DFT results

crystal  system  theory  remark  result
Ta cluster with 2 atoms on Ir(111)  lowest-energy isomer identified, without surface reaction  RPBE  the same calculation in r2SCAN+rVV10 missed its lab check  per-atom dissociation energy of the supported cluster into isolated adatoms -0.26 eV; energy cost of splitting off one atom as an isolated adatom -0.52 eV; formation energy per atom relative to the bulk metal 0.29 eV; E<sub>b</sub> = (E<sub>slab</sub> + n E<sub>atom</sub> − E<sub>cluster</sub>/slab)/n 7.18 eV
3-atom Pt cluster on bare β-Si<sub>3</sub>N<sub>4</sub>(0001)  lowest-energy isomer identified, without surface reaction  rev-vdW-DF2  the same calculation in r2SCAN+rVV10 missed its lab check; a much lower form may have been missed; the surface is metastable, as it has a lower form  per-atom dissociation energy of the supported cluster into isolated adatoms 0.20 eV; energy cost of splitting off one atom as an isolated adatom 0.23 eV; formation energy per atom relative to the bulk metal 0.17 eV
Co_4 on Si(111) terminated with 1 ML CH<sub>3</sub>, counted as one CH<sub>3</sub> per top Si atom  lowest-energy isomer identified, without surface reaction  r2SCAN+rVV10  this method missed its lab check; an atom lies within the surface; may include a change of the surface itself; includes the cost of raising sunken adatoms to the surface; rests on an intact structure that is metastable against reacting with the surface  per-atom dissociation energy of the supported cluster into isolated adatoms -0.09 eV; energy cost of splitting off one atom as an isolated adatom -0.74 eV
tin cluster containing 2 atoms on alpha-cristobalite SiO<sub>2</sub>(101), single silanol density 4.9 per nm²  lowest-energy isomer identified, without surface reaction  r2SCAN+rVV10  this method missed its lab check  per-atom dissociation energy of the supported cluster into isolated adatoms 0.82 eV; energy cost of splitting off one atom as an isolated adatom 1.64 eV; E<sub>b</sub> = (E<sub>slab</sub> + n E<sub>atom</sub> − E<sub>cluster</sub>/slab)/n 1.59 eV